r²SCAN run on an O vacancy in a stack of amorphous Al2O3 between W(110) electrodes, 1.4 Å from the electrode's outer plane at interface 1, at a site bonded to 1 Al + 3 W, 8.8×10¹³ per cm² (remark: one site in one model) finished: shortest distance across the vacancy, W-W = 2.82 Å